Calculated properties

1. Mg3SeTe2 (space group P6_3mc), (10-10)-oriented surface, thickness t = 3.9 Å: MACE-MPA-0 (machine-learned potential) surface energy 0.26 J/m²
2. Al4P3As (space group Cm), (010) surface, 9.8 Å film: PET-OMat-S (machine-learned potential) surface energy 0.84 J/m²